Simulation summary

Formula & Symmetry & Theory & E_form [eV/atom] \\
\hline
h-W2N3 & - & HSE06+D3(BJ) & -0.02 \\
AlAgSc2 & #123 & r2SCAN meta-GGA & -0.39 \\
Cd2SiGePSbAs2 & P1 & MS0 & -0.06 \\
SnZn2S4 & #121 & SG4 & -0.55 \\